Computed values

According to mBJ, Ag1 Cu2 S1 Se3 Ta1 (space group No. 8) has a theoretical band gap E_g of 1.84 eV. At the hybrid DFT (HSE06) level, a (0001)-oriented film of MgGa₂ intermetallic (about 10 Å thick, with In for the outermost Ga) shows a theoretical band gap E_g of 0.00 eV.